Formula  Space group  Method  Refractive index n at 589 nm with electron-hole interaction
Ba2SrMgS4  P2/m, #10  HSE06+BSE  2.491